Calculated properties

Crystal; Symmetry; System; measured; Theory; Remark; Result
GeS; -; neutral Ge monovacancy (V_Ge) in a sheet, 32 atoms/cell; -; HISS; -; "calculated widest gap in the density of states around EF 2.082 eV; calculated energy gap between occupied and unoccupied states 2.082 eV"
monoclinic BrI2La; No. 11; neutral I monovacancy (V_I) (site 2 of 2), 32 atoms/cell; -; HSE06; -; "calculated widest gap in the density of states around EF 2.679 eV; calculated energy gap between occupied and unoccupied states 0.682 eV; net magnetic moment of the simulation cell (spin only) 1 μ_B; highest spin moment of any atom 0.187 μ_B"
monoclinic ordered Ga0.75Al0.25P0.75As0.25; No. 6; Ge atom occupying an Al lattice site (Ge_Al), 1 in every 4 substituted; -; EV93; -; "calculated widest gap in the density of states around EF 1.356 eV; calculated energy gap between occupied and unoccupied states 0.000 eV"
wurtzite SZn; No. 186; Bi atom occupying a Zn lattice site (Bi_Zn), 1 in every 18 substituted; undoped SZn (2H, P63mc): band gap = 3.91 eV (2 K, gap at Gamma); LDA; -; "calculated widest gap in the density of states around EF 1.890 eV; calculated energy gap between occupied and unoccupied states 0.000 eV"
monoclinic ordered GeS0.375Te0.625; No. 8; neutral S-on-Ge antisite (S_Ge) (site 3 of 5), 32 atoms/cell; -; HSE06; -; "calculated widest gap in the density of states around EF 0.323 eV; calculated energy gap between occupied and unoccupied states 0.323 eV"
Cd3ZnSe4; Pm; In substituting for Cd (site 1 of 3), 1 in 12; -; HSE06; -; "calculated widest gap in the density of states around EF 1.462 eV; calculated energy gap between occupied and unoccupied states 0.000 eV"
alpha-N5P3; No. 15; As atom occupying a N lattice site (As_N) (site 2 of 3), 1 in every 20 substituted; N5P3 (amorphous): optical gap = 5.1 eV (film, approximate value); HSE06; -; "calculated widest gap in the density of states around EF 3.360 eV; calculated energy gap between occupied and unoccupied states 3.360 eV"
rhombohedral ordered CdSe0.125Te0.875; No. 160; Cl atom occupying a Te lattice site (Cl_Te) (site 5 of 7), Cl doping level: 3.57%; -; r²SCAN+D4; -; "calculated widest gap in the density of states around EF 0.785 eV; calculated energy gap between occupied and unoccupied states 0.000 eV"
ordered Hf0.4Zr0.6S1.4Se0.6; -; vanadium atom occupying a Hf lattice site (next to 2 S and 4 Se) in a sheet, 1 in every 4 substituted; -; HSE12s; -; "calculated widest gap in the density of states around EF 0.999 eV; calculated energy gap between occupied and unoccupied states 0.999 eV; net magnetic moment of the simulation cell (spin only) 1 μ_B; highest spin moment of any atom 1.248 μ_B"
monoclinic Cd5Hg2Te7; No. 8; Se atom occupying a Te lattice site (Se_Te) (site 3 of 7), 1 in every 21 substituted; -; HISS; -; "calculated widest gap in the density of states around EF 1.115 eV; calculated energy gap between occupied and unoccupied states 1.115 eV"
ordered GeS0.25Se0.75; -; 2D sheet; -; HSE06; -; "calculated widest gap in the density of states around EF 1.389 eV; calculated energy gap between occupied and unoccupied states 1.389 eV"
chalcopyrite P2SiZn; No. 122; Pb atom occupying a Si lattice site (Pb_Si), Pb doping level: 25%; undoped P2SiZn (I-42d): band gap = 2.13 eV (77 K, pseudodirect or indirect, weak, E perpendicular to c, possibly defect-related, absorption); r²SCAN0; -; "calculated widest gap in the density of states around EF 2.318 eV; calculated energy gap between occupied and unoccupied states 2.318 eV"
monoclinic ordered CdS0.75Te0.25; No. 6; In atom occupying a Cd lattice site (In_Cd) (site 2 of 4), 1 in every 16 substituted; -; SOGGA11; -; "calculated widest gap in the density of states around EF 1.101 eV; calculated energy gap between occupied and unoccupied states 0.000 eV"
cubic Lu2O7Sn2; No. 227; Y atom occupying a Lu lattice site (Y_Lu), 1 in every 8 substituted; -; r²SCAN50; -; "calculated widest gap in the density of states around EF 7.805 eV; calculated energy gap between occupied and unoccupied states 7.805 eV"
cation-ordered rock-salt Li3NbO4; -; Sr atom occupying a Nb lattice site (Sr_Nb), 1 in every 4 substituted; -; evGW0@r²SCAN; doubtful; calculated widest gap in the density of states around EF 3.234 eV
orthorhombic CuSeSrTe2Y; No. 63; Ni atom occupying a Cu lattice site (Ni_Cu), 1 in every 6 substituted; -; RS-DDH; doubtful: the step to a band edge, which was taken from another method's bands, may not hold here; "calculated widest gap in the density of states around EF 1.649 eV; calculated energy gap between occupied and unoccupied states 1.649 eV"